With r²SCAN+rVV10, we obtain for Mo(CO)6 adsorbed on a full inhibitor layer of CF3COOH (bound by CF3COOH + OH* → C2O2F3* + H2O; 3.4 per nm²) on amorphous SiO2 surface bearing 4.1 OH groups per nm² (lateral cell area: 1.45 nm²) (remark: one patch of a glass that a learned potential made; the slab has a lower form) a shortest distance from the molecule's O to an inhibitor's C of 2.99 Å, a Δz of the precursor's Mo from the undisturbed layer's top heavy atom, positive above it of 0.1 Å and a total Bader charge of the adsorbed molecule of 0.01 e.